| formula | functional | plasma energy in r2SCAN [eV] | resistivity at 300 K of a square wire 8 nm wide in r2SCAN [μΩ cm] | phonon-limited resistivity at 77 K by Ziman's formula in r2SCAN [μΩ cm] | rise of the phonon-limited resistivity with temperature at 300 K in r2SCAN [% per K] | Drude lifetime of the electrons at 300 K [fs] | ratio of the highest to the lowest resistivity by direction in r2SCAN |
|---|---|---|---|---|---|---|---|
| Hf2InC MAX phase | r2SCAN | 4.19 | 19.0 | 1.93 | 0.38 | 22.2 | 5.03 |